First-principles data

Mn2FeF6 (P42/mnm, #136)
functional: hybrid DFT (HSE06)
calculated Eg: 3.50 eV

C16H12N4S2 (P-1, #2)
functional: hybrid DFT (HSE06)
calculated Eg: 2.70 eV

Na2Mn2As2O (I4/mmm, #139)
functional: hybrid DFT (HSE06)
calculated Eg: 0.00 eV

NpO(AsO4) (C2/c, #15)
functional: hybrid DFT (HSE06)
calculated Eg: 3.30 eV

Hf2Ru3Sn (P4/mmm, #123)
functional: DFT (r2SCAN)
calculated Eg: 0.00 eV

CoHf4S8 (C2/m)
functional: hybrid DFT (HSE06)
calculated Eg: 0.00 eV

Rb3ZrSe3 (C2/m, #12)
functional: hybrid DFT (HSE06)
calculated Eg: 0.96 eV

SrY2S4 (Fd-3m, #227)
functional: hybrid DFT (HSE06)
calculated Eg: 3.51 eV
measured: SrY2S4 (orthorhombic, Pnma): band gap 3.1 eV

CuI (copper(I) iodide) (P3m1, #156)
functional: hybrid DFT (HSE06)
calculated Eg: 2.95 eV
measured: CuI (γ, F-43m): band gap 3.1 eV (direct)

KHg2UCl6 (Fm-3m, #225)
functional: hybrid DFT (HSE06)
calculated Eg: 1.81 eV

TiTaCrRh (P4mm)
functional: DFT (r2SCAN)
calculated Eg: 0.00 eV

KBa3RhO6 (R-3c, #167)
functional: hybrid DFT (HSE06)
calculated Eg: 1.32 eV

LaMg4Ag (P-62m, #189)
functional: DFT (r2SCAN)
calculated Eg: 0.00 eV

InGaSeS2 (Cmc21)
functional: hybrid DFT (HSE06)
calculated Eg: 2.38 eV

AlTaO4 (aluminum tantalate) (C2/m, #12)
functional: GW (G₀W₀@r²SCAN)
calculated Eg: 6.74 eV

Ba2Bi2O7 (Imma)
functional: hybrid DFT (HSE06)
calculated Eg: 1.43 eV